Calculated properties

## intermetallic Ti₄CrPd₃ [P4/mmm]
hybrid DFT (HSE06) results
remark: doubtful: it includes the strain energy of another functional's geometry
energy of formation: -0.32 eV per atom

## Ta2Nb2Ir5 [Immm]
DFT (r2SCAN) results
energy of formation: -0.60 eV per atom

## Cu2HfS2Se [C2/m]
r2SCAN+rVV10 results
remark: doubtful: it includes the strain energy of another functional's geometry
energy of formation: -0.99 eV per atom

## CdSnBiSb (cadmium tin bismuth antimonide) [I2₁2₁2₁]
DFT (PBEsol) results
energy of formation: 0.06 eV per atom